Calculated properties

With HSE, we obtain for the (11-20) surface of InGa2SbAs2 (P3m1) (6.4 Å film) a calculated lowest direct bandgap of 1.222 eV.